Simulation summary

L10 NiPt (P4/mmm), Al substituting for Ni, 1 in 16 by SevenNet-l3i5 (machine-learned potential) => substitution energy -2.39 eV
GaAl₂Sb₃ (P2), Zn_Ga center, 1 in 4 by LDA (remark: doubtful: it includes the strain energy of another functional's geometry) => substitution energy 0.54 eV
1T-HfTe₂, Br_Te center, 1 in 18 by r²SCAN+D3(BJ) => substitution energy -0.74 eV
Pb5SnS2Te4 (Pm), Sb substituting for Pb (site 3 of 5), 1 in 10 by r²SCAN+rVV10 => substitution energy 1.61 eV
SnGeSi₄ (P3m1), P_Ge center (next to 1 Ge and 3 Si), 1 in 6 by PBEsol => substitution energy 0.55 eV
Hf₂ZrS₄Se₂, vanadium replacing Zr in a sheet, 1 in 4 by r²SCAN+rVV10 (remark: doubtful: it includes the strain energy of another functional's geometry) => substitution energy 2.88 eV
LaZnC (C2/m), Al_Zn center, 1 in 8 by r²SCAN+rVV10 => substitution energy -0.20 eV
Mo₂GaC MAX phase, Co_Mo center, 1 in 16 by PBEsol => substitution energy 0.58 eV